First-principles data

When AlSCl (space group R3m) is calculated with M06-HF, the computed band gap Eg is 10.10 eV.

We ran HSE06 on ordered CeSeBr0.5Cl0.5 (space group P-4m2, No. 115) (remark: doubtful) and found that its computed band gap Eg is 1.34 eV.

When NbTiSi2As2 (space group P4mm, No. 99) is calculated with HSEsol, the computed band gap Eg is 0.00 eV.

When ZnNi3 (space group I4/mmm, No. 139) is calculated with PBEsol+DMFT, the computed band gap Eg is 0.00 eV.

When AuCo4 (space group I4/m, No. 87) (non-spin-polarized) is calculated with PBEsol, the computed band gap Eg is 0.00 eV.

When Sc2C (space group P-3m1, No. 164) (pressurized to 4 GPa) is calculated with AM05, the computed band gap Eg is 0.00 eV.

We ran r2SCAN on ordered Cd0.25Hg0.75S (space group Pc, No. 7) and found that its computed band gap Eg is 0.16 eV.

We ran LDA on VNi2AgS4 (space group P-42m, No. 111) (biaxially strained by +1% in the (001) plane) and found that its computed band gap Eg is 0.00 eV.